First-principles data

Ba2PtAg [No. 11] by r2SCAN → interband ε2 (0.5 eV) 18, interband ε2 (0.75 eV) 10, interband ε2 (1 eV) 11, interband ε2 (1.25 eV) 12, interband ε2 (1.5 eV) 15, interband ε2 (2 eV) 11
Zn3Ga4Al [No. 166] by r2SCAN → interband ε2 (0.5 eV) 71, interband ε2 (0.75 eV) 49, interband ε2 (1 eV) 40, interband ε2 (1.25 eV) 43, interband ε2 (1.5 eV) 32, interband ε2 (2 eV) 24